Simulation summary

According to GGA-PBEsol, an Ag-for-Cd substitution (Ag$_{\mathrm{Cd}}$) in In$_{2}$CdSe$_{4}$ (P$\bar{4}$2m, No. 111) (1/4 substitution) has a substitution energy of 1.72 eV.
At the GGA-PBEsol level, the (0 0 1) facet of rock salt ZrC (film 11.7 angstroms in thickness) shows a ⟨d$_{NN}$⟩ of 2.288 Å, a slab thickness d between the centres of the outermost atoms of 9.327 Å and a closest atom–atom distance of 2.233 Å.
At the r²SCAN level, the (11$\bar{2}$0) facet of Zn$_{2}$CaP$_{2}$ (P$\bar{3}$m1, No. 164) (film 8.0 angstroms in thickness) shows a conduction band minimum below the vacuum level of 2.75 eV.
According to vdW-DF-C09, a (010) film of YScInN3 (about 7 Å thick (on the ordered crystal's own axes)) has an ionization energy of 3.86 eV.